{"formula": "SiCH3 on Ni(111)", "xc": "r2SCAN+rVV10//rev-vdW-DF2", "remark": "the same calculation in rev-vdW-DF2 missed its lab check", "formation energy w.r.t. CH4(g) + SiH4(g) + H2(g) [eV]": -1.07}
{"formula": "non-crystalline In–Ga–Zn oxide with [In]:[Ga]:[Zn] = 2:1:1", "case": "Zn atom (bonded to 5 O; to 4 O without the defect; 3.73 Å from the defect) at interstitial H (charge -1; as a hydroxyl; nearest metals Ga at 2.5 Å, Ga at 2.6 Å, In at 2.7 Å, In at 2.7 Å and In at 2.8 Å)", "xc": "HSE06 on r2SCAN geometries", "remark": "such values missed their lab check; a learned potential made the glass; metals trap two of the electrons, and in HSE06 such forms are almost never as stable as charge +1; includes a lasting rearrangement of the glass", "QCC C_Q for Zn-67 [MHz]": 18.5}
{"formula": "the gas-phase reaction Ti(SiH3)(NMe2)3 → Ti(NMe2)3 + SiH3", "xc": "a collision-limit estimate on ωB97M(2)//PBE0-D3(BJ)", "remark": "not checked against measurements", "log10 k∞ (s⁻¹), upper bound, 200 °C": -9.6, "log10 k∞ (s⁻¹), upper bound, 300 °C": -4.7, "log10 k∞ (s⁻¹), upper bound, 400 °C": -1.3}
{"formula": "cubic Rh", "sg": "Fm-3m, No. 225", "case": "free-standing 0.66 nm thick (111) film, 3 atomic layers, with 8 O atoms/nm² adsorbed in an ordered layer on the top face", "xc": "r2SCAN", "remark": "magnetic here, unlike the bulk, perhaps spuriously; functionals differ widely on its moments", "density of states at the Fermi energy per conductor atom [states/(eV atom)]": 1.25}
{"formula": "hydroxyl-terminated α-Al2O3(0001) (15.3 μ-OH/nm²)", "case": "gain peak (mostly the O-H stretch of hydrogen-bonded OH bonded to two Al; the 2nd highest in wavenumber of 3 such) in the infrared difference spectrum (after less before, reacting groups only, field normal to the surface, 20 cm-1 line width) of the step O-H* + MoF6 → O-MoF5* + HF, 1.4 nm² cell", "xc": "r2SCAN+rVV10", "remark": "such values missed their lab check in r2SCAN+rVV10; the product may have lower forms", "harmonic vibrational frequency [cm^-1]": 3768}
{"formula": "indium gallium oxide (amorphous, 1 In per 1 Ga)", "case": "O atom (bonded to 3 In and 1 Ga; 3.20 Å from the defect) at interstitial H (charge -1; as a hydroxyl; nearest metals Ga at 2.3 Å, In at 2.5 Å, In at 2.7 Å, In at 2.7 Å and In at 2.9 Å)", "xc": "r2SCAN", "remark": "not checked against measurements; a learned potential made the glass; metals trap two of the electrons, and in HSE06 such forms are almost never as stable as charge +1; without the cell's charged background, about 0.2 eV higher per unit of positive charge; with the core hole its sign may differ", "initial-state oxygen 1s core-electron binding energy minus its mean value in the film without defects [eV]": -0.43, "initial-state O 1s core-level binding energy shift relative to the same atom in the defect-free structure [eV]": 0.00}
{"formula": "Si dangling bond (three O back bonds) near the interface of SiO2 with the polar faces of 4H-SiC", "case": "4.6 Å into the amorphous SiO2 from interface 1, the Si face, (0001), of 4H-SiC against SiO2, total charge 0, reaction: Si-H + NH3 → Si-NH2 + H2", "xc": "HISS", "remark": "one path at one site in one model; an end point may not be fully relaxed; the path dips below its start; not checked against measurements", "relative energy of the initial configuration (zero: neutral passivated defect alone + gaseous NH3) [eV]": 0.11}
{"formula": "substitutional Al on the Ti site in the Ti3AlC(001)/m-HfO2(001)/Ti3AlC(001) metal–insulator–metal stack", "case": "in the electrode's outer plane at interface 1, at a site bonded to 4 Al + 1 C + 1 O, 7.5×10¹³ per cm²", "xc": "LAK", "remark": "one site in one model; not checked against measurements", "E_form at the electrode's EF, chemical potentials from fcc Al and hcp Ti [eV]": 1.05}